Computed values

[evGW0@r²SCAN] 3R-indium monoselenide, -1.2% biaxial strain in the (10-10) plane: calculated smallest valence-to-conduction band gap at the same k-point = 1.400 eV [measured: unstrained InSe (rhombohedral, R3m): smallest direct gap = 1.35 eV]
[SevenNet-l3i5 (machine-learned potential)] tetragonal CoTa8 in I4/mmm, tetragonal, -3% biaxial strain in the (001) plane, other dimensions held: energy difference ΔE with respect to the unstrained lattice = 46.81 meV per atom, ⟨σ∥⟩ (tension positive) = -15.45 GPa
[DFT-PBEsol] RhCuSn3 in I4mm: V/N = 19 Å3/atom
[TASK] trirutile zinc tantalate (remark: doubtful): conduction-band effective mass = 2.70 m_0